DFT results

| crystal | system | functional | remark | result |
|---|---|---|---|---|
| a-InZnO (In:Zn = 2:1) | In atom (bonded to 5 O; 2.68 Å from the defect) at interstitial H (charge +1; as a hydroxyl; nearest metals Zn at 2.3 Å, Zn at 2.4 Å, In at 2.7 Å, Zn at 2.9 Å and In at 2.9 Å) | LAK on r2SCAN geometries | such values missed their lab check, which had only other elements; a learned potential made the glass | C_Q(¹¹⁵In) 117 MHz |
| amorphous InGaZnO_x (In/Ga/Zn molar ratio 10/1/1) | In atom (bonded to 5 O; to 6 O without the defect; 1.91 Å from the defect) at an O vacancy with one H 3.1 Å away (charge -1; as H on metal; the missing O was bonded to 4 In; the metals nearest to the vacant site are In at 1.7 Å, In at 1.9 Å, In at 2.2 Å, In at 3.1 Å and In at 3.7 Å) | r2SCAN | such values missed their lab check, which had only other elements; a learned potential made the glass; it may ionize in a larger cell; metals trap two of the electrons, and in HSE06 such forms are almost never as stable as charge +1 | C_Q(¹¹⁵In) -247 MHz; EFG asymmetry parameter η 0.57 |
| In₂O₃ in the amorphous state | In atom (bonded to 5 O; to 6 O without the defect; 2.62 Å from the defect) at an O vacancy holding two H (charge +2; as one H on metal and a hydroxyl; the missing O was bonded to 4 In; nearest metals In at 2.0 Å, In at 2.3 Å, In at 2.4 Å, In at 2.9 Å and In at 4.0 Å) | r2SCAN | such values missed their lab check, which had only other elements; a learned potential made the glass | C_Q(¹¹⁵In) 307 MHz; EFG asymmetry parameter η 0.24 |
| amorphous In-Ga-Zn oxide (In:Ga:Zn = 3:1:2) | In atom (bonded to 6 O; 3.96 Å from the defect) at interstitial H (charge -1; as a hydroxyl; nearest metals Ga at 2.4 Å, Ga at 2.5 Å, In at 2.6 Å, In at 2.7 Å and Zn at 3.2 Å) | r2SCAN | such values missed their lab check, which had only other elements; a learned potential made the glass; it may ionize in a larger cell; metals trap two of the electrons, and in HSE06 such forms are almost never as stable as charge +1; the sign means little, as η is near 1 | C_Q(¹¹⁵In) 164 MHz; EFG asymmetry parameter η 0.90 |
| amorphous In-Ga-Zn oxide (In:Ga:Zn = 5:1:6) | In atom (bonded to 6 O; 3.74 Å from the defect) at an O vacancy holding two H (charge 0; as two H on metals; the missing O was bonded to 1 In and 2 Zn; nearest metals Zn at 1.9 Å, In at 2.1 Å, Zn at 2.1 Å, Zn at 2.8 Å and Zn at 3.0 Å) | r2SCAN | such values missed their lab check, which had only other elements; a learned potential made the glass; includes a lasting rearrangement of the glass | C_Q(¹¹⁵In) 122 MHz; EFG asymmetry parameter η 0.48 |
| amorphous InGaZnO_x (In/Ga/Zn molar ratio 3/1/1) | In atom (bonded to 5 O; 3.51 Å from the defect) at an O vacancy with one H 3.9 Å away (charge +1; as H on metal; the missing O was bonded to 1 In and 3 Zn; the metals nearest to the vacant site are Zn at 2.0 Å, Zn at 2.1 Å, Zn at 2.4 Å, In at 2.5 Å and In at 3.0 Å) | LAK on r2SCAN geometries | such values missed their lab check, which had only other elements; a learned potential made the glass; the sign means little, as η is near 1 | C_Q(¹¹⁵In) 149 MHz |
| a-InGaO (In:Ga = 2:1) | In atom (bonded to 6 O; 3.39 Å from the defect) at an O vacancy (charge +2; the missing O was bonded to 2 In and 1 Ga; nearest metals Ga at 2.0 Å, In at 2.0 Å, In at 2.5 Å, In at 3.4 Å and In at 3.4 Å) | HSE06 on r2SCAN geometries | such values missed their lab check, which had only other elements; a learned potential made the glass | C_Q(¹¹⁵In) 92 MHz |
| amorphous InGaZnO_x (In/Ga/Zn molar ratio 3/2/1) | In atom (bonded to 5 O; to 6 O without the defect; 2.33 Å from the defect) at an O vacancy holding two H (charge +2; as one H on metal and a hydroxyl; the missing O was bonded to 2 In and 2 Ga; nearest metals Ga at 1.7 Å, In at 2.3 Å, In at 2.4 Å, Ga at 2.6 Å and In at 3.5 Å) | LAK on r2SCAN geometries | such values missed their lab check, which had only other elements; a learned potential made the glass | C_Q(¹¹⁵In) -208 MHz |
| a-InZnO (In:Zn = 1:2) | In atom (bonded to 6 O at 2.06 to 2.46 Å), defect-free, quenched sample 7 | HSE06 on r2SCAN geometries | such values missed their lab check, which had only other elements; a learned potential made the glass | C_Q(¹¹⁵In) -283 MHz |
| InGaZnO₄ in the amorphous state | In atom (with a share of the trapped electrons; neighbours O at 2.06, 2.20 and 2.30 Å; nearest metal Zn at 2.64 Å; 3.51 Å from the defect) at interstitial H (charge -1; as a hydroxyl; nearest metals Ga at 2.6 Å, Ga at 2.7 Å, In at 2.9 Å, Ga at 3.0 Å and Ga at 3.4 Å) | LAK on r2SCAN geometries | such values missed their lab check, which had only other elements; a learned potential made the glass; metals trap two of the electrons, and in HSE06 such forms are almost never as stable as charge +1; includes a lasting rearrangement of the glass | C_Q(¹¹⁵In) 391 MHz; EFG asymmetry parameter η 0.83 |
| amorphous InGaZnO_x (In/Ga/Zn molar ratio 2/1/2) | In atom (bonded to 7 O at 2.13 to 2.58 Å), defect-free, quenched sample 5 | HSE06 on r2SCAN geometries | such values missed their lab check, which had only other elements; a learned potential made the glass | C_Q(¹¹⁵In) -101 MHz |
| amorphous InGaZnO_x (In/Ga/Zn molar ratio 2/1/1) | In atom (bonded to 5 O; to 6 O without the defect; 3.70 Å from the defect) at an O vacancy holding two H (charge +2; as one H on metal and a hydroxyl; the missing O was bonded to 1 In, 2 Ga and 1 Zn; nearest metals Ga at 1.7 Å, Zn at 2.0 Å, In at 2.2 Å, Ga at 2.9 Å and In at 3.8 Å) | r2SCAN | such values missed their lab check, which had only other elements; a learned potential made the glass | C_Q(¹¹⁵In) 243 MHz; EFG asymmetry parameter η 0.87 |
| a-InZnO (In:Zn = 5:1) | In atom (bonded to 5 O at 2.05 to 2.23 Å), defect-free, quenched sample 5 | HSE06 on r2SCAN geometries | such values missed their lab check, which had only other elements; a learned potential made the glass; the sign means little, as η is near 1 | C_Q(¹¹⁵In) 272 MHz |
| amorphous In-Ga oxide (In:Ga = 1:2) | In atom (bonded to 5 O at 2.05 to 2.17 Å), defect-free, quenched sample 6 | r2SCAN | such values missed their lab check, which had only other elements; a learned potential made the glass | C_Q(¹¹⁵In) -276 MHz; EFG asymmetry parameter η 0.82 |
| a-InZnO (In:Zn = 1:3) | In atom (bonded to 4 O; 3.51 Å from the defect) at two interstitial H from a split H2 (charge 0; as one H on metal and a hydroxyl; the metals nearest to either H are Zn at 1.6 Å, Zn at 2.3 Å, Zn at 2.4 Å, Zn at 2.4 Å and Zn at 2.6 Å) | LAK on r2SCAN geometries | such values missed their lab check, which had only other elements; a learned potential made the glass; the sign means little, as η is near 1 | C_Q(¹¹⁵In) 189 MHz |
| a-InGaO (In:Ga = 1:1) | In atom (bonded to 5 O at 2.11 to 2.21 Å), defect-free, quenched sample 8 | HSE06 on r2SCAN geometries | such values missed their lab check, which had only other elements; a learned potential made the glass | C_Q(¹¹⁵In) 126 MHz |
| amorphous In-Ga-Zn oxide (In:Ga:Zn = 2:3:1) | In atom (bonded to 5 O and 1 H; to 6 O without the defect; 2.11 Å from the defect) at an O vacancy holding two H (charge +2; as one H on metal and a hydroxyl; the missing O was bonded to 1 In and 2 Ga; nearest metals Ga at 1.9 Å, In at 2.1 Å, Ga at 2.5 Å, In at 3.1 Å and Ga at 3.5 Å) | r2SCAN | such values missed their lab check, which had only other elements; a learned potential made the glass | C_Q(¹¹⁵In) 237 MHz; EFG asymmetry parameter η 0.32 |
| amorphous InGaZnO_x (In/Ga/Zn molar ratio 4/1/1) | In atom (bonded to 6 O; 3.94 Å from the defect) at interstitial H (charge +1; as a hydroxyl; nearest metals Zn at 2.3 Å, Ga at 2.5 Å, In at 2.6 Å, In at 3.4 Å and In at 3.4 Å) | HSE06 on r2SCAN geometries | such values missed their lab check, which had only other elements; a learned potential made the glass; includes a lasting rearrangement of the glass | C_Q(¹¹⁵In) -244 MHz |
| amorphous In-Zn oxide (In:Zn = 1:5) | In atom (bonded to 6 O at 2.13 to 2.29 Å), defect-free, quenched sample 5 | r2SCAN | such values missed their lab check, which had only other elements; a learned potential made the glass | C_Q(¹¹⁵In) 165 MHz; EFG asymmetry parameter η 0.41 |
| a-InGaO (In:Ga = 3:1) | In atom (bonded to 5 O at 2.08 to 2.17 Å), defect-free, quenched sample 6 | r2SCAN | such values missed their lab check, which had only other elements; a learned potential made the glass | C_Q(¹¹⁵In) 251 MHz; EFG asymmetry parameter η 0.38 |
| amorphous InGaZnO_x (In/Ga/Zn molar ratio 2/1/3) | In atom (bonded to 6 O at 2.12 to 2.32 Å), defect-free, quenched sample 7 | HSE06 on r2SCAN geometries | such values missed their lab check, which had only other elements; a learned potential made the glass | C_Q(¹¹⁵In) 87 MHz |